First-principles data

(COS)(PF₅)₇ (space group P3m1, no. 156) was studied in r2SCAN+rVV10, where its rigidity modulus equals 6 GPa and its Young's modulus of elasticity equals 15 GPa.

Within r2SCAN, against HSE06's band edges, a tellurium-for-iodine substitution in Al₂PI₂Br (space group I-42d, no. 122) is found to have a position of the defect's donor level below E_CBM of 2.83 eV, a defect acceptor level above the valence band edge of 1.45 eV, a depth of the deepest CTL from the closest band edge of 1.45 eV, a defect emission peak energy of 1.47 eV and a classical capture barrier of 1.27 eV.

Experiment gives PbS (rock salt) a band gap of 0.4 eV (end member of PbS-SrS alloy series). PbS (space group P4/ncc, no. 130) was studied in hybrid DFT (HSE06), where its computed VBM–CBM gap equals 1.86 eV.

Within DFT (r2SCAN), the (100) LiSrCu surface (space group C2/m, no. 12) is found to have a surface energy σ of 0.36 J m-2.

Within DFT (r2SCAN), Y₆Zr₆N₁₁ (space group C2/m, no. 12) is found to have a net magnetic moment μ of 0.00 μ_B/atom.

Ba₈CoFe₃S₁₆ (space group Pm, no. 6) was studied in r2SCAN+rVV10 (remark: the magnetic order is undecided), where its net magnetic moment μ equals 0.00 μ_B/atom.

The (310) surface of Ag3TaTe4 (space group P-43m) was studied in r2SCAN+rVV10 (remark: may be polar), where its surface energy σ equals 0.54 J m-2.

the (001) Ca₈As₂S₅ surface (space group I4/mmm, no. 139) was studied in DFT (r2SCAN), where its surface energy σ equals 0.41 J m-2.